Calculated properties

crystal, space group, case, method, surface energy σ [J/m2]
(001) HfTi4C5 surface, I4/m, 8.7 Å thick film, MACE-MPA-0 (machine-learned potential), 2.09